Crystal & System & Method & Remark & Result \\
\hline
amorphous indium gallium zinc oxide with an atomic ratio of In:Ga:Zn = 3:1:2 & O atom (bonded to 1 In, 1 Ga and 2 Zn; 2.99 Å from the defect) at an O vacancy (charge 0; the missing O was bonded to 2 In and 2 Zn; nearest metals Zn at 1.7 Å, In at 2.0 Å, Zn at 2.3 Å, In at 2.5 Å and In at 3.2 Å) & LAK on r2SCAN geometries & such values missed their lab check; a learned potential made the glass; it may ionize in a larger cell & quadrupole coupling C_Q of ¹⁷O -2.92 MHz \\
amorphous In2O3 (a-In2O3) & O atom (bonded to 4 In at 2.18 to 2.26 Å), sample 1, generated by quenching, no defect introduced & r²SCAN & such values missed their lab check; a learned potential made the glass; the sign means little, as η is near 1 & quadrupole coupling C_Q of ¹⁷O 1.75 MHz; field-gradient asymmetry η 0.99 \\
amorphous phase of InGaZnO4 (270 K/ps quench) & O atom (bonded to 1 In, 1 Ga and 1 Zn at 1.83 to 2.04 Å), sample 5, generated by quenching, no defect introduced & LAK on r2SCAN geometries & such values missed their lab check; a learned potential made the glass & quadrupole coupling C_Q of ¹⁷O 4.32 MHz \\
In-Zn-O in the amorphous phase (In:Zn at. ratio 1:1) & O atom (bonded to 2 In and 2 Zn; 3.41 Å from the defect) at an O vacancy (charge +2; the missing O was bonded to 1 In and 3 Zn; nearest metals Zn at 2.0 Å, Zn at 2.2 Å, Zn at 2.5 Å, In at 2.6 Å and Zn at 3.4 Å) & HSE06 on r2SCAN geometries & such values missed their lab check; a learned potential made the glass & quadrupole coupling C_Q of ¹⁷O 2.61 MHz \\
amorphous indium gallium zinc oxide with an atomic ratio of In:Ga:Zn = 4:2:3 & O atom (neighbours Ga at 1.87 Å (which has 4 O), Ga at 1.90 Å (4 O), In at 2.23 Å (5 O), In at 2.62 Å (5 O); 2.4 Å from the defect) at an O vacancy holding one H (charge +1; as H on metal; the missing O was bonded to 3 In; nearest metals In at 2.0 Å, In at 2.2 Å, In at 2.2 Å, Ga at 3.0 Å and Zn at 3.1 Å) & LAK on r2SCAN geometries & such values missed their lab check; a learned potential made the glass & quadrupole coupling C_Q of ¹⁷O 2.89 MHz; field-gradient asymmetry η 0.71 \\
amorphous indium gallium zinc oxide with an atomic ratio of In:Ga:Zn = 5:1:3 & O atom (bonded to 2 In and 2 Zn; to 3 In and 1 Zn without the defect; 2.61 Å from the defect) at an O vacancy (charge +2; the missing O was bonded to 3 In and 1 Zn; nearest metals Zn at 2.1 Å, In at 2.5 Å, In at 2.8 Å, In at 2.9 Å and Zn at 3.2 Å) & HSE06 on r2SCAN geometries & such values missed their lab check; a learned potential made the glass; includes a lasting rearrangement of the glass & quadrupole coupling C_Q of ¹⁷O 2.52 MHz \\
In-Zn-O in the amorphous phase (In:Zn at. ratio 1:5) & O atom (bonded to 4 Zn; 3.41 Å from the defect) at an O vacancy holding two H (charge +2; as one H on metal and a hydroxyl; the missing O was bonded to 3 In; nearest metals In at 2.1 Å, In at 2.2 Å, In at 2.9 Å, Zn at 3.5 Å and In at 3.6 Å) & LAK on r2SCAN geometries & such values missed their lab check; a learned potential made the glass & quadrupole coupling C_Q of ¹⁷O -1.21 MHz \\
amorphous In-Ga-Zn oxide (In:Ga:Zn = 2:2:1) & O atom (bonded to 2 In and 2 Ga; to 1 In and 2 Ga without the defect; 3.30 Å from the defect) at interstitial H (charge -1; as H on metal; nearest metals In at 1.7 Å, Ga at 2.5 Å, Ga at 2.6 Å, Ga at 3.3 Å and Ga at 3.3 Å) & HSE06 on r2SCAN geometries & such values missed their lab check; a learned potential made the glass; the structure isn't a minimum in HSE06; usually not the lowest form at this charge & quadrupole coupling C_Q of ¹⁷O -2.85 MHz \\
amorphous Ga2O3 (a-Ga2O3) & O atom (bonded to 3 Ga; 2.66 Å from the defect) at interstitial H (charge -1; as a hydroxyl; nearest metals Ga at 2.4 Å, Ga at 2.4 Å, Ga at 2.5 Å, Ga at 2.8 Å and Ga at 3.2 Å) & LAK on r2SCAN geometries & such values missed their lab check; a learned potential made the glass; metals trap two of the electrons, and in HSE06 such forms are almost never as stable as charge +1; includes a lasting rearrangement of the glass & quadrupole coupling C_Q of ¹⁷O 6.03 MHz \\
amorphous In-Ga-Zn oxide (In:Ga:Zn = 1:4:1) & O atom (bonded to 2 Ga and 1 Zn; 2.80 Å from the defect) at interstitial H (charge -1; as a hydroxyl; nearest metals Ga at 2.4 Å, Zn at 2.5 Å, Zn at 2.5 Å, Ga at 2.8 Å and In at 3.0 Å) & r²SCAN & such values missed their lab check; a learned potential made the glass; it may ionize in a larger cell; metals trap two of the electrons, and in HSE06 such forms are almost never as stable as charge +1 & quadrupole coupling C_Q of ¹⁷O 5.83 MHz; field-gradient asymmetry η 0.48 \\
amorphous indium gallium zinc oxide with an atomic ratio of In:Ga:Zn = 1:1:4 & O atom (bonded to 1 In and 3 Zn; 3.96 Å from the defect) at interstitial H (charge -1; as a hydroxyl; nearest metals Zn at 2.5 Å, In at 2.5 Å, Zn at 2.6 Å, Zn at 2.6 Å and In at 2.7 Å) & LAK on r2SCAN geometries & such values missed their lab check; a learned potential made the glass; it may ionize in a larger cell; metals trap two of the electrons, and in HSE06 such forms are almost never as stable as charge +1; includes a lasting rearrangement of the glass & quadrupole coupling C_Q of ¹⁷O 2.25 MHz \\
amorphous indium gallium zinc oxide with an atomic ratio of In:Ga:Zn = 1:1:2 & O atom (bonded to 1 In, 1 Ga and 2 Zn; 3.87 Å from the defect) at an O vacancy (charge 0; the missing O was bonded to 1 In, 1 Ga and 2 Zn; nearest metals Zn at 1.8 Å, Ga at 2.1 Å, In at 2.5 Å, Zn at 2.6 Å and Zn at 2.9 Å) & r²SCAN & such values missed their lab check; a learned potential made the glass & quadrupole coupling C_Q of ¹⁷O -1.95 MHz; field-gradient asymmetry η 0.84 \\